DFT (LDA) run on MnIrP [P-62m] finished: near-Fermi-level density of states (DOS, window half-width ≈ 0.2 eV) = 0.519 states/eV per atom, spin polarization near E_F = -68.93 %, largest local spin magnetic moment μ_spin = 3.177 μB
AM05 run on MnRh2In [P4/mmm, #123], -1% isotropic strain within the (001) plane finished: near-Fermi-level density of states (DOS, window half-width ≈ 0.2 eV) = 0.678 states/eV per atom, ⟨v_F⟩ = 2.469 10⁵ m/s, spin polarization near E_F = 69.61 %, largest local spin magnetic moment μ_spin = 3.590 μB
r²SCAN+SOC run on Ag5Au2 [I4/mmm, #139] finished: near-Fermi-level density of states (DOS, window half-width ≈ 0.2 eV) = 0.274 states/eV per atom
r²SCAN-L run on Gd2B3C2 [Cmmm], +1.5% uniaxial strain along [001] finished: near-Fermi-level density of states (DOS, window half-width ≈ 0.2 eV) = 0.302 states/eV per atom, spin polarization near E_F = -0.24 %, largest local spin magnetic moment μ_spin = 6.782 μB
rev-vdW-DF2+SOC run on MnFe3S4 [P-42m] finished: near-Fermi-level density of states (DOS, window half-width ≈ 0.2 eV) = 0.746 states/eV per atom, largest local spin magnetic moment μ_spin = 1.092 μB, magnitude of the largest atomic orbital magnetic moment = 0.030 μB
DFT (PBEsol) run on MnPtSi2 [P21, #4] finished: near-Fermi-level density of states (DOS, window half-width ≈ 0.2 eV) = 0.311 states/eV per atom, spin polarization near E_F = -37.62 %, largest local spin magnetic moment μ_spin = 1.118 μB
optB86b-vdW run on TiNb4C4 [I4/m, #87], uniaxially strained by +2% along [110] finished: near-Fermi-level density of states (DOS, window half-width ≈ 0.2 eV) = 0.491 states/eV per atom
r²SCAN+SOC run on MnNiSn4 [P4/mmm, #123] (remark: not the ground state) finished: near-Fermi-level density of states (DOS, window half-width ≈ 0.2 eV) = 0.385 states/eV per atom, largest local spin magnetic moment μ_spin = 3.752 μB, magnitude of the largest atomic orbital magnetic moment = 0.033 μB